According to r2SCAN+D3(BJ), the neutral Sc vacancy (VSc) (5-fold site) in Sc2S (space group P4/nmm) (supercell size: 24 atoms, chemical potential limit: S-rich) has a defect formation enthalpy ΔHf of -0.1 eV. According to HSE12s+SOC, PdAgF4 (space group C2/c) has a density of states within about 0.4 eV of the Fermi energy of 0.303 states/eV per atom. According to r2SCAN+SOC, the (0 0 1) Ta3Al2C surface (space group P4_132) (7.0 Å thick film) has a surface formation energy of 3.0 J m⁻². At the r2SCAN+SOC level, the (0 1 0) Ca3Co4Ga2 surface (space group C2/m) (4.1 Å thick film) (remark: doubtful: it includes the strain energy of another functional's geometry) shows a surface formation energy of 1.1 J m⁻².